DFT results

La2CoAlO6 (R-3, rhombohedral) / PBEsol+SOC / m_h* (harmonic average over directions) 3.437 mₑ
C4O2S4 (P21/c, monoclinic) / r²SCAN+D3(BJ)-ATM / m_h* (harmonic average over directions) 3.452 mₑ
CsAlAsH (P3m1, trigonal), +2.4% isotropic strain within the (0001) plane / SCAN / m_h* (harmonic average over directions) 1.200 mₑ / elastic strain energy 7.666 meV per atom / average in-plane stress (tensile positive) 2.045 GPa
arsenic triselenide (C2/m, monoclinic), at p = 1.5 GPa / LDA / m_h* (harmonic average over directions) 0.233 mₑ
SnTeS4 (P-1, triclinic) / rev-vdW-DF2 / m_h* (harmonic average over directions) 0.928 mₑ
fluorine (Cmce, orthorhombic) / GLLB-SC (remark: doubtful) / m_h* (harmonic average over directions) 1.490 mₑ
corundum-type indium oxide (R-3c, rhombohedral), -4.5% strain along [1-100], no Poisson relaxation / GGA-PBEsol (remark: doubtful) / m_h* (harmonic average over directions) 1.272 mₑ
C12H4Cl4S4 (P21/c, monoclinic), at p = 4 GPa / LDA / m_h* (harmonic average over directions) 4.973 mₑ
urea (CH4N2O) (P-421m), at 4 GPa / r²SCAN+D3(BJ) / m_h* (harmonic average over directions) 4.260 mₑ
C16H8F6O6S2 (P-1, triclinic) / r²SCAN+rVV10 (remark: doubtful) / m_h* (harmonic average over directions) 3.572 mₑ
CaSbO3 (C2/m, monoclinic), constrained to the SrSbO3 lattice / GGA-PBEsol / m_h* (harmonic average over directions) 1.103 mₑ / Voigt–Reuss–Hill shear modulus 47.02 GPa / E_VRH 123.0 GPa / ν_VRH 0.308 / longitudinal wave velocity of the polycrystalline aggregate 5.888 km s⁻¹
Sr3Sb2O4Te2 (R-3m, rhombohedral) / rVV10 / m_h* (harmonic average over directions) 0.250 mₑ
Sb4SSeTe4, nanosheet, uniaxial strain ε_xx = +1%, x ∥ shortest lattice vector / r²SCAN / m_h* (harmonic average over directions) 0.293 mₑ / elastic strain energy 0.523 meV per atom / uniaxial membrane stress (negative in compression) 0.545 N/m
YAlTa2O8 (I-4, tetragonal) / mBEEF / m_h* (harmonic average over directions) 1.933 mₑ
YSeCl (Pmmn) / GLLB-SC (remark: doubtful) / m_h* (harmonic average over directions) 0.804 mₑ
La2TaNbO8 (C2, monoclinic), +0.8% isotropic strain within the (100) plane / TASK (remark: doubtful) / m_h* (harmonic average over directions) 1.856 mₑ